First-principles data

- RbYBeS3 (No. 63): DFT-HSE06 calculated minimum vertical gap between the valence and conduction bands 3.64 eV
- NaTlO (No. 166): r2SCAN+rVV10 density 7.35 g cm⁻³, energy relative to competing phases 56 meV atom⁻¹, crystal binding energy relative to isolated atoms 3.15 eV atom⁻¹
- V2AlC MAX phase (P63/mmc): r2SCAN+rVV10 V/N 11.8 Å³ per atom
- Na3Ir4Ge4 (No. 217): DFT-r2SCAN density 8.79 g cm⁻³, energy relative to competing phases 40 meV atom⁻¹, crystal binding energy relative to isolated atoms 4.67 eV atom⁻¹, D(EF) 0.49 per eV per atom
- HgGa2Se2 (No. 187): an independent-particle absorption spectrum (r2SCAN+rVV10, shifted to HSE06's gap) birefringence value (Δn) at λ = 589 nm 0.149, 589 nm refractive index 3.10, calculated optical absorption edge minus bandgap 0.28 eV
- LiMgHfH5 (No. 156): DFT-PBEsol ρph(300 K) along the most conductive axis 13.30 μΩ cm, electrical resistivity anisotropy ratio (max/min) 92.18, resistivity due to phonon scattering at 77 K, calculated with Ziman's formula 2.71 μΩ cm, phonon-limited TCR at room temperature 0.44 % per K, electron momentum relaxation time at room temperature (Drude model) 18.6 fs, plasma frequency (PBEsol) 3.64 eV
- SrB12H12 (No. 159): DFT-r2SCAN calculated E_gap 6.38 eV
- K3Na5PbO6 (No. 62): DFT-r2SCAN formation enthalpy -1.34 eV atom⁻¹
- Li3Br3(ClO2)2 (No. 3): r2SCAN+rVV10 (remark: without LO-TO splitting) top zone-centre optical mode 837 cm^-1
- monoclinic Ca2Nb2O7: r2SCAN, of the electrons alone, at long wavelengths refractive index 2.114, optical anisotropy Δn 0.120 [lab value: refractive index = 2.16 (single crystal, middle principal value)]
- CsGaO2 (No. 122): DFT-r2SCAN calculated E_gap 3.92 eV
- MgNiSb (No. 62), wavelength: 633, thickness: 10: PBEsol, for the best-conducting or the mean polarisation lowest plasmon energy ħω_p (highest-conductivity or averaged polarization) 15.33 eV
- TlLuTe2 (R-3m): DFT-HSE06 calculated minimum vertical gap between the valence and conduction bands 2.07 eV
- LaPt2Be2C (No. 139): DFT-PBEsol density 10.65 g cm⁻³, D(EF) 0.30 per eV per atom
- KCu2NbS4 (No. 40), temperature: 300: Boltzmann equation in r2SCAN mean relative phonon linewidth at room temperature (r2SCAN) 9.1 %
- YNi2Ge2 (I4/mmm): DFT-PBEsol ρph(300 K) along the most conductive axis 15.07 μΩ cm, electrical resistivity anisotropy ratio (max/min) 1.91, square-wire resistivity ρ (w = 8 nm, T = 300 K) 22.4 μΩ cm